NbVMo2F12 [I4/mmm] by r2SCAN (remark: not the ground state; doubtful: the cell and its end members may not have kept one structure) → ΔE_mix vs. P4/mmm VMoF6 and P4/mmm NbMoF6 -53.01 meV per atom